formula; space group; case; method; remark; result
α-Al2O3; -; Cr atom occupying an Al lattice site, net magnetization 2 μB (q = +1), 3 μB (q = 0); HISS; this method missed its lab check; "(0/+1) thermodynamic transition level above the valence band edge 1.67 eV; (0/+1) thermodynamic transition level below the conduction band edge 7.78 eV"
MgO; -; Hg atom occupying a Mg lattice site, energetically preferred configuration in each charge state; HSE06; not checked against measurements; "(+1/+2) thermodynamic transition level above the valence band edge 0.51 eV; shift per unit pressure of the (+2/+1) defect level measured from the valence band edge, E_T − E_V -4 meV/GPa; pressure derivative of the (+2/+1) level depth below the conduction-band minimum 68 meV/GPa"
2H-MoS2; P63/mmc; Br on S's site; r2SCAN+rVV10 with HSE06 band edges; this method missed its lab check; "(0/+1) thermodynamic transition level above the valence band edge 1.01 eV; (0/+1) thermodynamic transition level below the conduction band edge 0.47 eV"
α-quartz SiO2; -; Mg-H pair (Mg_{Si}–H_{i}), net magnetization 1 μB (q = -2), 0 μB (q = -3); HISS; "one charge is never the lowest (negative U); the pair isn't bound at some charges; an unsure charge correction; this method missed its lab check"; "(−3/−2) thermodynamic transition level above the valence band edge 7.05 eV; (−3/−2) thermodynamic transition level below the conduction band edge 1.92 eV"